| compound | space group | case | functional | calculated VBM–CBM gap [eV] |
|---|---|---|---|---|
| Ba₂TaSnO₆ | P4/mmm | at 16 gigapascals | DFT (r2SCAN) | 0.00 |